Simulation summary

Compound & Symmetry & Case & Theory & Result \\
\hline
Cu & Fm-3m & Al-C pair (Al on Cu's site and interstitial C), 108-site supercell, 3.20 Å apart, sharing 3 host neighbours, C beside 6 Cu & r2SCAN & change in total relaxation volume on association of the two defects 0.1 Å³; maximum host-atom displacement 0.14 Å; Bader charge on Al 1.73 e; nearest Al–Cu separation 2.51 Å; displacement of Al from the ideal lattice site 0.07 Å; Bader charge on C -0.94 e \\
Al & Fm-3m, no. 225 & Cu_Al–F_Al pair (with F off-center), supercell of 108 sites, pair distance 3.36 Å, ideal sites 4.88 Å apart, 2 shared host neighbours, F with 3 neighbouring Al & r2SCAN & change in total relaxation volume on association of the two defects 0.7 Å³; maximum host-atom displacement 0.17 Å; Bader charge on Cu -0.86 e; nearest Cu–Al separation 2.73 Å; displacement of Cu from the ideal lattice site 0.11 Å; Bader charge on F -1.05 e \\